1. tetragonal In1 Pd7 (I4/mmm, No. 139): r²SCAN atomic volume 15 Å³ per atom
2. W3Ge2Si4 (C222): HSE atomic volume 14 Å³ per atom